We ran r²SCAN on an extra Re atom in amorphous Ta39Al14N47 (relaxed from the largest voids, mean over sites) (remark: a learned potential made the glass) and found that its q_Bader(Re) at the lowest-barrier saddle point is -0.22 e, its Re Bader volume in the transition state for the lowest-barrier migration hop is 19.2 Å³, its magnetic moment on Re at the transition state for the lowest-energy-barrier hop is 0.2 μB and its closest-atom distance from Re at the transition state of the lowest-barrier diffusion hop is 2.06 Å.

We ran HSE06 on silicon-site technetium in beta-Si₃N₄ (q = -2, S = 1/2, approximately C1 symmetry) and found that its total net spin on nitrogen atoms is 0.20 electrons, its total net spin on silicon atoms is 0.07 electrons and its total net spin on technetium atoms is 0.73 electrons.